{"compound": "ZnTe", "space_group": "P63mc", "system": "uniaxial strain ∥ [11-20]: +0.75%", "method": "MACE-MPA-0 (machine-learned potential)", "energy relative to the unstrained cell [meV/atom]": 0.292, "uniaxial stress, positive in tension [GPa]": 0.418}
{"compound": "InOBr", "space_group": "Pmmn", "system": "uniaxial strain ∥ [010]: +4.5%", "method": "PET-OMat-S+D3(BJ) (machine-learned potential)", "energy relative to the unstrained cell [meV/atom]": 10.19, "uniaxial stress, positive in tension [GPa]": 3.231}
{"compound": "tetragonal BaTiO3", "space_group": "P4mm", "system": "-0.75% biaxial strain in the (001) plane", "method": "DFT (PBEsol)", "energy relative to the unstrained cell [meV/atom]": 1.567, "mean in-plane stress, positive in tension [GPa]": -2.566}
{"compound": "ordered Ge0.25Si0.75O2", "space_group": "Cmmm", "system": "+2.4% isotropic strain within the (001) plane", "method": "SevenNet-0 (machine-learned potential)", "energy relative to the unstrained cell [meV/atom]": 12.40, "mean in-plane stress, positive in tension [GPa]": 9.199}
{"compound": "ordered In0.5Ga0.5Sb", "space_group": "P3m1", "system": "shear strain of +3.6% between the [1-100] and [0001] directions", "method": "SevenNet-l3i5 (machine-learned potential)", "energy relative to the unstrained cell [meV/atom]": 1.637, "shear stress [GPa]": 0.438}
{"compound": "RbZn4As3", "space_group": "P4/mmm", "system": "+1.6% uniaxial strain along [110], other dimensions held", "method": "DFT (PBEsol)", "energy relative to the unstrained cell [meV/atom]": 0.821, "uniaxial stress, positive in tension [GPa]": 1.009}
{"compound": "ordered Ba0.5Sr0.5Ti0.5Hf0.5O3", "space_group": "I-4", "system": "+1% isotropic strain within the (110) plane", "method": "DFT (PBEsol)", "energy relative to the unstrained cell [meV/atom]": 2.738, "mean in-plane stress, positive in tension [GPa]": 3.554}
{"compound": "Al3PAs2", "space_group": "Imm2", "system": "-2% uniaxial strain along [010]", "method": "GFN1-xTB (tight binding)", "energy relative to the unstrained cell [meV/atom]": 2.471, "uniaxial stress, positive in tension [GPa]": -1.872}